Calculated properties

Crystal	Symmetry	System	Theory	Remark	Result
baddeleyite-type hafnium dioxide	-	point defect Ni_i, charge +1, spin 1/2, about Ci symmetry, nucleus: Ni with 4 O at 1.98 to 1.99 Å and 2 Hf at 2.47 to 2.48 Å, part of the defect and with the most spin	PBEsol on HSE06 geometries	not checked against measurements	nuclear quadrupole coupling constant e²qQ/h of ⁶¹Ni -18.1 MHz
4H-carborundum	-	point defect Ni_Si, 4H polytype, charge -1, spin 3/2, on the hexagonal site of Si, about C3v symmetry, nucleus: Ni with 4 C at 1.97 to 1.99 Å, part of the defect and with the most spin	PBEsol on HSE06 geometries	not checked against measurements	nuclear quadrupole coupling constant e²qQ/h of ⁶¹Ni 1.33 MHz
diamond cubic elemental silicon	Fd-3m, no. 227	point defect Ni_Si, charge -1, spin 1/2, about Cs symmetry, nucleus: Ni with 4 Si at 2.23 to 2.27 Å, part of the defect and with the most spin	HSE	not checked against measurements; not the lowest state that a search found; the ground state is unsure	nuclear quadrupole coupling constant e²qQ/h of ⁶¹Ni -44.8 MHz; nuclear quadrupole coupling asymmetry η 0.21
alpha-gallium(III) nitride	-	point defect Ni_Ga, charge 0, spin 3/2, about C3v symmetry, nucleus: Ni with 4 N at 1.94 to 1.95 Å, part of the defect and with the most spin	r²SCAN on HSE06 geometries	not checked against measurements	nuclear quadrupole coupling constant e²qQ/h of ⁶¹Ni -0.29 MHz